crystal  symmetry  case  method  remark  result
trigonal GeS5SeSn2  No. 156  -  r²SCAN+rVV10  without LO-TO splitting  highest optical phonon frequency at Γ 370 cm-1
hexagonal AlCaLi  No. 189  -  rev-vdW-DF2  doubtful  density of states N(E) averaged over approximately EF ± 0.2 eV 1.004 states/eV per atom
tetragonal As2NiPdZn2  No. 115  -0.75% uniaxial strain along [100]  PBEsol+DMFT  -  calculated band-gap energy 0.00 eV
monoclinic AsGa2In2P2Sb  No. 3  -  MACE-MPA-0 (machine-learned potential)  -  V/N 26.6 Å³ per atom